{"compound": "(10-10) La₂Fe₃ surface", "space_group": "P-3m1, no. 164", "system": "3.5 Å thick", "method": "HSE", "net magnetization [μB/atom]": 1.12}
{"compound": "(11-20) HfZrO surface", "space_group": "P3m1, no. 156", "system": "6.5 Å thick", "method": "vdW-DF2", "work function [eV]": 3.55}
{"compound": "CaV₂O₅", "space_group": "Pmmn, no. 59", "method": "PBEsol+U", "remark": "not the ground state", "largest single-site spin moment (m_max) [μ_B]": 1.019}
{"compound": "(110) AgInSn surface", "space_group": "F-43m, no. 216", "system": "4.7 Å thick", "method": "HSE", "D(E) averaged from about 0.2 eV below to about 0.2 eV above EF [states/eV per atom]": 0.416}
{"compound": "Bi₂Ge₃O₉", "space_group": "P6₃/m, no. 176", "system": "point defect C_O (next to 1 Ge), site fraction 1/18", "method": "DFT-LDA", "cell spin magnetic moment [μ_B]": 2, "largest single-site spin moment (m_max) [μ_B]": 1.334}
{"compound": "ordered Ba₀.₅Ca₀.₅N₂", "space_group": "C2, no. 5", "method": "PET-OMat-S (machine-learned potential)", "mean atomic volume [Å³/atom]": 16.1}
{"compound": "Ba₂NiSbO₆", "space_group": "I4/mmm, no. 139", "method": "SG4", "remark": "doubtful: the average over energy may be far from the value at the Fermi level itself, and can even change the other way", "D(E) averaged from about 0.4 eV below to about 0.4 eV above EF [states/eV per atom]": 0.425}
{"compound": "LaIrIn2", "space_group": "Cmcm", "system": "(010) surface, 5.1 Å film", "method": "BEEF-vdW", "work function [eV]": 3.16}
{"compound": "RbLi₂AcBi₂", "space_group": "P-3m1, no. 164", "method": "r²SCAN", "conduction-band effective mass [mₑ]": 0.82}
{"compound": "NiC₂N₂S₂", "space_group": "C2/m, no. 12", "system": "point defect Ga_Ni, site fraction 1/4", "method": "DFT-LDA", "cell spin magnetic moment [μ_B]": 5.002, "largest single-site spin moment (m_max) [μ_B]": 1.128}
{"compound": "O₂I", "space_group": "P2₁/c, no. 14", "system": "neutral point defect Oᵢ, O-rich case, periodic cell with 24 atoms", "method": "SevenNet-l3i5+D3(BJ) (machine-learned potential)", "energy of formation [eV]": 0.47}
{"compound": "(110) TiNbV surface", "space_group": "P4/nmm, no. 129", "system": "6.7 Å thick", "method": "HSE12s", "calculated bandgap energy [eV]": 0.00}